First-principles data

| formula | system | method | remark | result |
|---|---|---|---|---|
| amorphous In-Zn-O with In:Zn = 5:1 | In atom (bonded to 6 O at 2.10 to 2.26 Å), defect-free, quenched sample 1 | LAK on r²SCAN geometries | such values missed their lab check, which had only other elements; a learned potential made the glass | ¹¹⁵In NMR quadrupolar coupling parameter C_Q 63 MHz |
| amorphous InGaZnO4 (cooled at 3 K/ps) | In atom (neighbours O at 2.06, 2.10, 2.16, 2.28 and 2.29 Å; H at 1.95 Å; nearest metal Ga at 2.99 Å; 1.95 Å from the defect) at an O vacancy holding one H (charge +1; as H on metal; the missing O was bonded to 3 In and 1 Zn; nearest metals In at 2.1 Å, In at 2.1 Å, In at 2.5 Å, Zn at 2.7 Å and Ga at 3.1 Å) | r²SCAN ΔSCF | not checked against measurements; a learned potential made the glass; without the cell's charged background, about 0.2 eV higher per unit of positive charge | In 3d core-level binding energy shift relative to the In average in the defect-free film -0.31 eV |
| a-InGaZnO (In:Ga:Zn = 5:1:6) | O atom (bonded to 3 In and 1 Zn; 2.61 Å from the defect) at an O vacancy holding one H (charge +1; as H on metal; the missing O was bonded to 2 In and 2 Zn; nearest metals Zn at 2.0 Å, In at 2.3 Å, Zn at 2.4 Å, In at 2.5 Å and Zn at 2.9 Å) | HSE06 on r²SCAN geometries | such values missed their lab check; a learned potential made the glass; the sign means little, as η is near 1 | oxygen-17 quadrupolar coupling C_Q -1.68 MHz |
| c-elemental silicon | Ir_i center, charge 0, spin 1/2, about Cs symmetry, nucleus: Ir with 6 Si at 2.33 to 2.44 Å, part of the defect, 2.33 Å from the atom with the most spin | r²SCAN on HSE06 geometries | transition-metal guests' couplings missed their lab check; the orbital term is left out, and may be large; the isotropic part lacks core polarization; in a test radical the isotropic part was over 25% off the all-electron value | axial ¹⁹³Ir hyperfine coupling b (A∥ = a + 2b) -3.58 MHz |
| a single Ni adatom on Ru(0001), with a full layer of H in fcc hollows | - | RPBE | the same calculation in r2SCAN+rVV10 missed its lab check on barriers | activation energy for adatom hopping along the easiest direction 0.362 eV |
| second intermediate in the aqueous cleavage of the Si-F bond of Si(OH)F2-F by acid hydrolysis with H3O⁺ | 3 further explicit waters, etchant at 1 mol/L, associative path; at this point: adduct | B3LYP-D4/C-PCM | - | Si(central)–F(leaving) bond length 1.692 Å |
| α-cristobalite SiO2(101) slab with a single-silanol surface coverage of 4.9 per nm² | ordered monolayer of the aminosilane C10H12F5NSi (O-H* + R-SiMe2(NMe2) → O-SiMe2R* + HNMe2, R = pentafluorophenyl), 2.45 molecules per nm², 2 per cell | BEEF-vdW on rev-vdW-DF2 geometries | not checked against measurements | reaction energy per molecule relative to the uncoated surface and gas-phase molecules (negative = favorable) -0.96 eV |
| Ar + Ca system (two neutral atoms in free space) | lowest electronic state found, spin-unrestricted | scalar-relativistic ωB97M-V | unlike r2SCAN's | 2M_S at R = 0.2 Å 0.00; 2M_S at R = 0.25 Å 0.00 |
| gas-phase reaction BCl2(NHMe) → BCl2 + NHMe | - | a collision-limit estimate on PBE0-D3(BJ) | not checked against measurements | log10 of an upper bound on the high-pressure rate constant in s⁻¹ at 200 °C -39.2; log10 of an upper bound on the high-pressure rate constant in s⁻¹ at 300 °C -29.0; log10 of an upper bound on the high-pressure rate constant in s⁻¹ at 400 °C -21.9 |
| 4-layer stack of H-MoTe2 in AbA BcB CbC BcB stacking | sites lettered from the bottom, anions in capitals | HSE06-D3(BJ) on r²SCAN+rVV10 geometries | not checked against measurements | electrostatic potential step Δφ across the slab (vacuum above minus below) -52.3 mV; out-of-plane polarization P_2D (positive upward) -0.463 pC/m |
| OH-covered monoclinic HfO2(-111) (2.3 terminal OH nm⁻², 2.3 bridging OH nm⁻²) | band of the torsion of OH bonded to Hf (mixed with the motion of the slab's own bonds; one mode per cell) at the reacting site before the step O-H* + Hf(OMe)4 → O-Hf(OMe)3* + MeOH, 1.3 nm² cell | r²SCAN+rVV10 | less sure, as it couples to atoms that were held | relative contribution of the named vibration to the band 63 % |
| gaseous SnMe3(OAc) | name: (acetato)trimethyltin | PBE0-D3(BJ)//ωB97X-D3(BJ) | not checked against measurements; the ion is at best metastable | EA_ad (rearranged anion structure) -0.03 eV; vertical electron detachment energy of the rearranged anion 1.83 eV |
| COH(ads) → CO(ads) + H(ads) on hexagonal MoSi2(10-11) (Si termination) | - | rev-vdW-DF2 | not checked against measurements | ΔE_rxn (species adsorbed separately) -0.97 eV |
| clean W(110) surface | surface W atom (bonded to H and 10 W, and to C and Ga of the adsorbate; level with the adsorbate-free surface's top heavy atom) beside reacted GaEt3 (split into C4H10Ga (on W) and C2H5 (on W)), coverage 0.88 per nm² | RPBE ΔSCF on r²SCAN+rVV10 geometries | its lab check passed, but had no case like this; other products may be lower | binding energy E_b of the tungsten 4f7/2 level with respect to the Fermi energy after calibration to one experimental line 31.29 eV; W 4f7/2 binding energy shift relative to the substrate peak -0.11 eV |
| an isolated pair of neutral Sc and Se atoms | lowest electronic state found, relative to the separate atoms | scalar-relativistic ωB97M-V | not checked against measurements | interatomic potential energy U(r) at r = 2 Å -2.913 eV |
| rutile tin(IV) oxide | As_Sn center, charge +1, atom: O with 1 As at 1.88 Å and 2 Sn at 2.13 to 2.15 Å, 1.9 Å from the defect | DFT (r2SCAN) | - | ground-state Bader charge of O -1.22 e; defect-induced change in the Bader charge on oxygen 0.07 e |